Compound  Symmetry  System  Theory  Distance from the P atom to its nearest neighbour, Hf (charge -1) [Å]  Displacement of the P atom from the lattice site (charge -1) [Å]
orthorhombic HfO2 (hafnium(IV) oxide)  Pca2_1  P substituting for O (PO), on the 4a site with 3 Hf + 1 O neighbours at a mean 2.21 Å  DD-RSH-CAM  2.36  0.58